MnCoZn2 [Immm] / r2SCAN / volume: 12.8 Å³ per atom